Simulation summary

crystal, space group, system, theory, remark, enthalpy relative to the C2/m phase [meV per atom]
InS, P-6m2, at 1.5 GPa, LDA, -, 35.06
gray Se, -, under 1 GPa, MACE-MPA-0 (machine-learned potential), doubtful: the reference from which the result counts may be unsound, -140.7